crystal  symmetry  system  functional  remark  thermopower at 600 K for a doping level of 1e+18 cm⁻³ [μV K⁻¹]  thermopower at 600 K for a doping level of 1e+19 cm⁻³ [μV K⁻¹]  thermopower at 600 K for a doping level of 1e+20 cm⁻³ [μV K⁻¹]  thermopower at 600 K for a doping level of 1e+21 cm⁻³ [μV K⁻¹]
orthorhombic AgPSe  #62  electrons  r2SCAN with spin–orbit coupling  The undoped crystal's own electrons and holes change the coefficient by 10 μV/K or more up to 10²⁰ per cm³ at 300 K, up to 10²¹ at 600 K and up to 10²¹ at 900 K, and the second set's often at heavier doping and lower temperature too. Those values hang on the overlap, and on giving electrons and holes the same relaxation time. r2SCAN can close a real gap. HSE06 gives these bands a gap of 0.02 eV  -40  -41  -50  -53
monoclinic Ag2MgP2S6  #15  holes  HSE06 with spin–orbit coupling  -  715  517  323  150
TiO2  Pnma  electrons  r2SCAN with spin–orbit coupling  -  -756  -557  -360  -170
orthorhombic hafnium titanate  #18  electrons  HSE06 with spin–orbit coupling  -  -816  -618  -420  -225
Sr2CuZn2P3  P63/mmc  electrons  r2SCAN with spin–orbit coupling  The undoped crystal's own electrons and holes change the coefficient by 10 μV/K or more up to 10¹⁹ per cm³ at 600 K and up to 10²⁰ at 900 K, and the second set's often at heavier doping and lower temperature too. Those values, of which some even have their sign reversed, hang on the gap, and on giving electrons and holes the same relaxation time. r2SCAN usually makes a gap too narrow. HSE06 gives these bands a gap of 0.81 eV  -49  -370  -261  -113
NH4NaPO3F·H2O  Pc  holes  HSE06 with spin–orbit coupling  The holes are so heavy that they may hop rather than move in bands, which the calculation assumes  814  615  416  214
rhombohedral Mg2ZrSnO6  #146  electrons  HSE06 with spin–orbit coupling  -  -539  -347  -195  -110
rhombohedral Mg2ZnMoO6  #146  electrons  r2SCAN with spin–orbit coupling  -  -817  -619  -420  -222
triclinic Ba3Ge2B6O16  #2  electrons  r2SCAN with spin–orbit coupling  -  -529  -333  -152  -35
orthorhombic ZnSnAsP  #24  holes  r2SCAN with spin–orbit coupling  The undoped crystal's own electrons and holes change the coefficient by 10 μV/K or more up to 10¹⁸ per cm³ at 900 K, and the second set's often at heavier doping and lower temperature too. Those values hang on the gap, and on giving electrons and holes the same relaxation time. r2SCAN usually makes a gap too narrow. HSE06 gives these bands a gap of 1.13 eV  577  382  205  79
Ag2PbO2  C2/c  electrons  r2SCAN with spin–orbit coupling  -  -517  -321  -144  -65
tetragonal Cd4TeSeS2  #121  holes  r2SCAN with spin–orbit coupling  The undoped crystal's own electrons and holes change the coefficient by 10 μV/K or more up to 10¹⁸ per cm³ at 900 K, and the second set's often at heavier doping and lower temperature too. Those values hang on the gap, and on giving electrons and holes the same relaxation time. r2SCAN usually makes a gap too narrow. HSE06 gives these bands a gap of 1.44 eV  609  413  235  105
cubic In3GaP4  #215  holes  r2SCAN with spin–orbit coupling  -  640  442  251  92
orthorhombic YPS  #62  electrons  r2SCAN with spin–orbit coupling  The undoped crystal's own electrons and holes change the coefficient by 10 μV/K or more up to 10¹⁸ per cm³ at 600 K and up to 10¹⁹ at 900 K, and the second set's often at heavier doping and lower temperature too. Those values hang on the gap, and on giving electrons and holes the same relaxation time. r2SCAN usually makes a gap too narrow. HSE06 gives these bands a gap of 0.89 eV  -417  -340  -151  -44
Ba4VN4  P-1  electrons  r2SCAN with spin–orbit coupling  The undoped crystal's own electrons and holes change the coefficient by 10 μV/K or more up to 10¹⁹ per cm³ at 300 K, up to 10²⁰ at 600 K and up to 10²¹ at 900 K, and the second set's often at heavier doping and lower temperature too. Those values hang on the gap, and on giving electrons and holes the same relaxation time. r2SCAN usually makes a gap too narrow. HSE06 gives these bands a gap of 0.36 eV  -16  -42  -178  -97
cubic Cs2CdFe(CN)6  #225  electrons  r2SCAN with spin–orbit coupling  -  -801  -602  -404  -208